Computed values

We ran r²SCAN on SrSc3As3 in Cmcm (remark: the magnetic order is undecided) and found that its magnetization M is 0.20 μB/atom.